When ZnSnO3 (zinc metastannate) in C2/m is calculated with SevenNet-0 (machine-learned potential), the lowest zone-center optical phonon frequency (negative if imaginary) is 69.58 cm^-1.
We ran rigid-ion Morse (force field) on CuAlTi2O6 in R3 and found that its lowest zone-center optical phonon frequency (negative if imaginary) is 102.5 cm^-1.
When Ge5SiN8 in I-4 is calculated with DFT (LDA), the lowest zone-center optical phonon frequency (negative if imaginary) is 156.9 cm^-1, the direction-averaged optical dielectric constant is 5.403, the direction-averaged n(0) is 2.324 and the ne − no is -0.003.
We ran MACE-MPA-0 (machine-learned potential) on AlTaRuCo5 in Pmm2 and found that its lowest zone-center optical phonon frequency (negative if imaginary) is 89.04 cm^-1.
When WMoS4 in P-6m2 is calculated with PBE+D3(BJ), the lowest zone-center optical phonon frequency (negative if imaginary) is 33.87 cm^-1, the direction-averaged optical dielectric constant is 12.18 and the direction-averaged n(0) is 3.490.
We ran MACE-MPA-0 (machine-learned potential) on Mn6AgNi in P4/mmm and found that its lowest zone-center optical phonon frequency (negative if imaginary) is 97.47 cm^-1.
When Fe2PtNi2 in Cm is calculated with MACE-MPA-0 (machine-learned potential), the lowest zone-center optical phonon frequency (negative if imaginary) is 103.5 cm^-1.
When La2ZnVO6 in P4/mmm is calculated with MACE-MPA-0 (machine-learned potential), the lowest zone-center optical phonon frequency (negative if imaginary) is -88.04 cm^-1.
When 4H-silicon carbide in P63mc (-0.8% equibiaxial strain in (0001)) is calculated with DFT-PBE, the lowest zone-center optical phonon frequency (negative if imaginary) is 190.7 cm^-1 and the direction-averaged optical dielectric constant is 7.094. In experiments on unstrained SiC (4H, P63mc), the electronic permittivity is 6.56 (in the basal plane).
We ran DFT-PBE on chalcopyrite silver aluminum selenide in I-42d and found that its lowest zone-center optical phonon frequency (negative if imaginary) is 29.04 cm^-1.
When tetragonal zirconia is calculated with RPBE, the lowest zone-center optical phonon frequency (negative if imaginary) is 25.72 cm^-1.
When AgLiClBr in P3m1 (+2% equibiaxial strain in (10-10)) is calculated with PET-OMAD-S (machine-learned potential), the lowest zone-center optical phonon frequency (negative if imaginary) is 36.76 cm^-1.
We ran MACE-MPA-0 (machine-learned potential) on Pt3Pd5Ge8 in Pm and found that its lowest zone-center optical phonon frequency (negative if imaginary) is 45.57 cm^-1.
When InGaSe3 in I4/mcm is calculated with MACE-MPA-0 (machine-learned potential) (remark: doubtful: it relaxed to a cell whose proportions differ from the given one's by over 8%), the lowest zone-center optical phonon frequency (negative if imaginary) is -107.2 cm^-1.
We ran DFT-PBEsol on LiBaP in P-62m and found that its lowest zone-center optical phonon frequency (negative if imaginary) is 74.19 cm^-1.
We ran DFT (r2SCAN) on D019 Ti3Ga (+1.5% [11-20] uniaxial strain) and found that its lowest zone-center optical phonon frequency (negative if imaginary) is 139.5 cm^-1.
When ordered W0.5Mo0.5O3 in P4/nmm is calculated with DFT-PBE, the lowest zone-center optical phonon frequency (negative if imaginary) is -798.3 cm^-1.
When rhombohedral yttrium oxyfluoride in R-3m is calculated with PET-OMat-S (machine-learned potential), the lowest zone-center optical phonon frequency (negative if imaginary) is 131.7 cm^-1.
We ran MACE-MPA-0+D3(BJ) (machine-learned potential) on ordered Sc0.25In0.5Al0.25N in P-42m and found that its lowest zone-center optical phonon frequency (negative if imaginary) is 105.6 cm^-1.
We ran DFT-PBE on tetragonal silicon disulfide (-4.5% [100] uniaxial strain) and found that its lowest zone-center optical phonon frequency (negative if imaginary) is 117.8 cm^-1.
When PbGe2SiO8 in P3m1 is calculated with MACE-MPA-0+D3(BJ) (machine-learned potential), the lowest zone-center optical phonon frequency (negative if imaginary) is -169.8 cm^-1.
When D022 tantalum trialuminide (+2% [001] uniaxial strain, lateral dimensions fixed) is calculated with DFT-PBE, the lowest zone-center optical phonon frequency (negative if imaginary) is 147.6 cm^-1.
We ran PET-OMat-S (machine-learned potential) on LaHg5 in P6/mmm (remark: doubtful: it relaxed to a cell whose proportions differ from the given one's by over 8%) and found that its lowest zone-center optical phonon frequency (negative if imaginary) is -30.72 cm^-1.
We ran DFT-PBE on ordered Ge0.75Si0.25 in P-6m2 and found that its lowest zone-center optical phonon frequency (negative if imaginary) is 49.75 cm^-1.